Task: estimate the r2SCAN result for an atomically thin sheet of TaAsCl (space group R3m) (3 layers).
Answer: density of states within about 0.2 eV of the Fermi level 0.456 states/eV per atom